{"compound": "BaHfIrAl", "space_group": "F-43m, cubic", "method": "HSE06+BSE", "median optical excitation energy [eV]": 2.103}